corundum-type gallium oxide, tungsten interstitial by DFT (r2SCAN) => r_min(W–O), charge state q = +6 1.81 Å, r_min(W–O), charge state q = +5 1.83 Å, r_min(W–O), charge state q = +4 1.86 Å, r_min(W–O), charge state q = +3 2.01 Å, r_min(W–O), charge state q = +2 2.10 Å